Computed values

Within r²SCAN+rVV10, a C atom (bonded to H, O and 2 C) of intact adsorbed iPrOH on bare GaN(10-10) (coverage 1.01 per nm²) (remark: at best metastable, as a reacted form is lower) is found to have a r(C-H) of 1.10 Å, a r(C-O) of 1.46 Å, a bonded C–C distance of 1.51 Å and a vertical position with respect to the top non-H surface atom prior to adsorption of 2.5 Å.
the reaction SiH3CH3* → SiH2CH3* + H* on Si-terminated tetragonal WSi2(112) precovered with 4.8 CH3 per nm² (1.24 nm² cell) was studied in harmonic transition-state theory on optB88-vdW//rev-vdW-DF2 (remark: the same calculation in rev-vdW-DF2 missed its lab check on clean surfaces' barriers; the surface itself rearranges; the layer rearranges into a higher form than its reference, and a lower one may exist; the barrier may be too low, as DFT didn't follow the whole path; DFT didn't follow the whole path), where its log10 k_fwd (s⁻¹) at 200 °C equals 2.4, its log10 k_fwd (s⁻¹) at 300 °C equals 3.9, its log10 k_fwd (s⁻¹) at 400 °C equals 5.0, its log10 kb (s⁻¹ per site, unit coverages) at 300 °C equals 4.0 and its log10(reaction probability per collision from the gas) at 300 °C, site blocking by the layer ignored equals -8.7.
A Pt atom (bonded to 1 O at 2.02 Å and 9 Pt at 2.62 to 3.04 Å; bonded to the added O; 2.3 Å into the electrode from the electrode's outer plane) at interstitial O (2.9 Å into the electrode from the electrode's outer plane) in a stack of Pt(111)/a-HfO2/Pt(111) was studied in PBEsol ΔSCF on r²SCAN geometries (remark: atoms' shifts narrowly missed their lab check; one small model of the interface; the stack has a lower, rebuilt form; includes a wider rearrangement of the stack), where its Pt 4f core-level shift relative to the mean binding energy inside the defect-free electrode equals 0.41 eV, its Pt 4f initial-state shift with respect to the average binding energy in the electrode interior of the defect-free stack equals 0.25 eV and its screening contribution to the Pt 4f binding-energy shift, referenced to the average inside the electrode of the defect-free stack equals 0.16 eV.
An O atom (bonded to 2 Ga and 2 Zn; 2.76 Å from the defect) at an O vacancy (charge 0; the missing O was bonded to 2 Ga and 1 Zn; nearest metals Ga at 1.4 Å, Ga at 1.6 Å, Zn at 2.4 Å, Ga at 3.1 Å and Ga at 3.3 Å) in a-GaZnO (Ga:Zn = 2:1) was studied in DFT-r2SCAN (remark: not checked against measurements; a learned potential made the glass; with the core hole its sign may differ), where its initial-state ΔBE(O 1s) vs. the O mean in the defect-free film equals 0.38 eV and its initial-state O 1s core-level shift (CLS) from the same atom's binding energy in the pristine structure equals -0.25 eV.
the gas-phase abstraction reaction of H atoms with Ta(CH3)3Cl2 to give Ta(CH2)(CH3)2Cl2 and H2 was studied in ωB97M-V//ωB97X-D3(BJ) (remark: this method missed its lab check on transition metals' reaction enthalpies), where its 298 K reaction enthalpy equals -24.3 kJ mol⁻¹, its reaction Gibbs energy ΔrG at 100 °C and 1 bar equals -36.6 kJ mol⁻¹, its reaction Gibbs energy ΔrG at 200 °C and 1 bar equals -40.2 kJ mol⁻¹, its reaction Gibbs energy ΔrG at 300 °C and 1 bar equals -43.9 kJ mol⁻¹ and its reaction Gibbs energy ΔrG at 400 °C and 1 bar equals -47.6 kJ mol⁻¹.
Within ωB97M-V/SMD//B3LYP-D4, the first TS of Zr-O cleavage (ZrO2 cluster model Zr(OH)3-OZr(OH)3, etching species F⁻, aqueous) (1 further explicit water, etchant at 1 mol/L, a path on which the metal first binds the new group; at this point: Zr-F forms) is found to have a Zr–O(leaving group) Wiberg bond index of 0.93, an IAO atomic charge at the Zr centre of 1.79 e, an intrinsic atomic orbital (IAO) charge of the departing oxygen of -0.86 e and a Wiberg bond index (WBI) for the incipient Zr–F bond of 0.06.
An ordered monolayer of C6H6O (R-OH → RO* + H*, R = phenyl, H* on a surface anion) on bare tetragonal SrTiO3(001), TiO2-ended (packing density 2.2 molecules/nm², 2 per supercell) was studied in r²SCAN+rVV10 on rev-vdW-DF2 geometries (remark: not checked against measurements), where its average reaction energy per adsorbate (uncoated surface and gas as reference, negative = favourable) equals -2.10 eV.
Within rev-vdW-DF2//r²SCAN+rVV10, HBr on P-dimer-terminated InP(100)-(2×2) with an H coverage of one per dimer (coverage 0.72 per nm², reacted: split into Br (on In) and H (on P), 1 Br-H bond opened) (remark: not checked against measurements; other products may be lower) is found to have a reactive adsorption energy relative to the gas-phase molecule (negative = exothermic) of -1.13 eV.
Within DFT-r2SCAN, an extra Co atom in amorphous Sc2O3 (charge 0, mean over cells) (remark: not checked against measurements; a learned potential made the glass; a lower path may be missing) is found to have a barrier to diffuse 10 Å from its lowest-energy site of 1.74 eV.
A Co atom (in C12H10Co2O6; bonded to 6 C) of reacted dicobalt hexacarbonyl tert-butylacetylene (rearranged) on clean (10-10) surface of AlN (adsorbed at an areal density of 0.59/nm²) was studied in r²SCAN ΔSCF on r²SCAN+rVV10 geometries (remark: not checked against measurements; other products may be lower; less sure, as electrons probably drifted into a level that the hole pulls down; less sure for a transition metal in a compound), where its core-level Co 2p3/2 binding-energy shift (relative to Co bonded to 5 C and Co in gaseous CCTBA) equals -0.98 eV and its final-state (screening) part of the Co 2p3/2 shift (relative to Co bonded to 5 C and Co in gaseous CCTBA) equals -1.07 eV.
Within DFT-r2SCAN, N replacing O near the interface of SiO2 on the polar GaN surfaces (depth 2.3 Å in a-SiO2 from interface 1 with the Ga face (0001) of GaN, site with 2 Si neighbours) (remark: one site in one model; the same calculation in HSE06 missed its lab check) is found to have an effective electron correlation energy, U_eff, of the defect in charge state 0 of 1.54 eV.
An O atom (bonded to 2 Ga and 1 Zn; 3.82 Å from the defect) at interstitial H (charge +1; as a hydroxyl; nearest metals Ga at 2.4 Å, Zn at 2.5 Å, Zn at 2.5 Å, Zn at 2.7 Å and Zn at 2.7 Å) in a-GaZnO (Ga:Zn = 1:2) was studied in LAK on r²SCAN geometries (remark: such values missed their lab check; a learned potential made the glass; includes a lasting rearrangement of the glass; the sign means little, as η is near 1), where its C_Q(¹⁷O) equals 3.67 MHz.
Within r²SCAN+rVV10//rev-vdW-DF2, the reaction Ti(CH3)2(NH3)Cp2* → Ti(CH3)2Cp2* + NH3* on N/Ti-terminated TiN(100) (remark: this method puts whole depositions too far uphill) is found to have an energy of reaction with all species adsorbed separately of -0.74 eV.
the Ag cluster of 6 atoms on β-Si3N4(10-10) carrying 4.5 NH2/nm² and 4.5 NH/nm² (most stable isomer lying flat on the surface) was studied in r²SCAN+rVV10, where its minimum Ag–Ag distance within the cluster equals 2.61 Å, its shortest distance to a surface N atom equals 2.35 Å, its net atomic charge summed over the cluster, Bader method equals -0.11 e, its Σm_Hirshfeld over the cluster atoms (spin only) equals 0.0 μB and its binding energy of the cluster to the surface, relative to the free cluster in the same frozen geometry (positive if bound) equals 4.19 eV.
Within G0W0@ωB97X-D3(BJ)//ωB97X-D3(BJ), gaseous RuF5 (name: ruthenium pentafluoride) (remark: not checked against measurements) is found to have a binding energy of occupied level 1, counted from the highest, with levels of like energy grouped of 13.4 eV, a binding energy of occupied level 2, counted from the highest, with levels of like energy grouped of 14.5 eV, a binding energy of occupied level 3, counted from the highest, with levels of like energy grouped of 15.0 eV, a binding energy of occupied level 4, counted from the highest, with levels of like energy grouped of 15.3 eV, a binding energy of occupied level 5, counted from the highest, with levels of like energy grouped of 15.7 eV and a binding energy of occupied level 6, counted from the highest, with levels of like energy grouped of 15.7 eV.
Within rev-vdW-DF2, HiPr-amd adsorbed on Al-terminated Ni2Al3(10-11) (HiPr-amd: N,N'-diisopropylacetamidine) (remark: this method missed its lab check) is found to have an adsorbate binding energy (negative = attractive) of -2.29 eV and a formation energy E_f with respect to gaseous CH4, NH3 and H2 of 4.40 eV.
the aqueous equilibrium [Bi(C2O4)(H2O)6]⁺ ⇌ [Bi(C2O4)(OH)(H2O)3] + 2 H2O + H⁺ (ligand, in any protonation state: oxalate) was studied in r²SCAN-D4/SMD//B3LYP-D4 with 12 explicit outer waters (remark: the same calculation in ωB97M-V/SMD missed its lab check; the method's mean absolute error on like measurements is 2.6 log units), where its pKa (25 °C) equals 5.1.
substitutional Pt on the S site in freestanding 1T-SnS2 monolayer was studied in DFT-HSE06 (remark: a hybrid suits the metal reservoir poorly; not checked against measurements), where its neutral formation energy relative to fcc platinum and α-S equals 1.56 eV.
An O atom (bonded to 1 In, 1 Ga and 1 Zn; 3.51 Å from the defect) at interstitial H (charge -1; as a hydroxyl; nearest metals Zn at 2.5 Å, In at 2.7 Å, Zn at 2.7 Å, Zn at 2.8 Å and In at 3.1 Å) in amorphous multicomponent oxide with In, Ga and Zn cations in a mole ratio of 2:1:3 was studied in DFT-r2SCAN (remark: such values missed their lab check; a learned potential made the glass; metals trap two of the electrons, and in HSE06 such forms are almost never as stable as charge +1; includes a lasting rearrangement of the glass), where its C_Q(¹⁷O) equals 5.09 MHz and its EFG asymmetry parameter η equals 0.41.
Within r²SCAN ΔSCF on r²SCAN+rVV10 geometries, a surface Mo atom (bonded to 10 Mo, and to O of the adsorbate; 0.1 Å above the adsorbate-free surface's top heavy atom) beside reacted WOCl4 (split into Cl3OW (on Mo) and Cl (on Mo)) on bare Mo(110) (coverage 0.89 per nm²) (remark: its lab check passed, but had no case like this; other products may be lower) is found to have a Mo 3d5/2 BE (vs. EF, one-point calibration to experiment) of 227.95 eV, a XPS chemical shift of Mo 3d5/2 from the substrate component of 0.06 eV, a Mo 3d5/2 CLS in the initial-state approximation, relative to the substrate peak of 0.18 eV and a final-state component of the Mo 3d5/2 CLS (referenced to the substrate line) of -0.12 eV.
Within ωB97M-V/SMD//B3LYP-D4, the second intermediate in the aqueous cleavage of the Si-N bond of Si(CH3)(NH2)2-NHSiH3 (a cluster model of SiCN) by H2F3⁻ (3 further explicit waters, etchant at 1 mol/L, associative path; at this point: adduct) is found to have a Si–N(leaving group) Wiberg bond index of 0.80, an IAO atomic charge at the Si centre of 1.72 e, an intrinsic atomic orbital (IAO) charge of the departing nitrogen of -1.16 e and a Wiberg index of the Si–F bond just formed of 0.47.
Within DFT-r2SCAN, an O atom (bonded to 1 In and 3 Zn; 3.58 Å from the defect) at an O vacancy holding one H (charge -1; as H on metal; the missing O was bonded to 1 In, 1 Ga and 2 Zn; nearest metals Ga at 1.5 Å, Zn at 1.9 Å, In at 2.0 Å, Zn at 2.7 Å and Zn at 2.8 Å) in amorphous multicomponent oxide with In, Ga and Zn cations in a mole ratio of 5:1:6 (remark: not checked against measurements; a learned potential made the glass; it may ionize in a larger cell; metals trap two of the electrons, and in HSE06 such forms are almost never as stable as charge +1; without the cell's charged background, about 0.2 eV higher per unit of positive charge; with the core hole its sign may differ) is found to have an initial-state ΔBE(O 1s) vs. the O mean in the defect-free film of 0.28 eV and an initial-state O 1s core-level shift (CLS) from the same atom's binding energy in the pristine structure of -0.15 eV.
A Ga atom (bonded to 4 O; 3.38 Å from the defect) at an O vacancy holding one H (charge +1; as H on metal; the missing O was bonded to 2 Ga and 1 Zn; nearest metals Ga at 1.5 Å, Ga at 2.1 Å, Zn at 2.3 Å, Ga at 3.3 Å and Ga at 3.4 Å) in a-GaZnO (Ga:Zn = 1:1) was studied in HSE06 on r²SCAN geometries (remark: such values missed their lab check; a learned potential made the glass; the sign means little, as η is near 1), where its ⁷¹Ga quadrupolar coupling constant C_Q equals 12.4 MHz.
an additional Ar atom in a-TiSi (in one cell, at the highest saddle of the easiest endless path, with nearby atoms Ti 2.31, Ti 2.33, Ti 2.38, Ti 2.52, Ti 2.92 Å away) was studied in DFT-r2SCAN (remark: a learned potential made the glass), where its Bader charge on Ar equals -0.39 e, its partial atomic volume Ω_Ar (rough estimate) equals 28.3 Å³ and its maximum host-atom displacement d_max (found for silicon) equals 1.08 Å.